When Ni₂PdPtTe₈ [C2/m] is calculated with DFT (LDA) (remark: doubtful: it includes the strain energy of another functional's geometry), the energy relative to the composition-weighted average of PtNiTe₄ and PdNiTe₄ in their P2/m forms is 0.605 meV per atom.